DFT results

Compound; System; Method; Remark; Mean O-Al ICOHP (added O bonded to 3 Al) [eV]; Mean O-Al bond order ICOBI (added O bonded to 3 Al)
RuAl (110) surface, bare before adsorption, with 4.0 × 10¹⁴ O atoms/cm² adsorbed; 1.00 nm² surface cell; r²SCAN+rVV10; "a rebuilt layer, which a real surface needn't reach; from a provisional projection; r2SCAN+rVV10's magnetism here may be an artefact"; -5.17; 0.51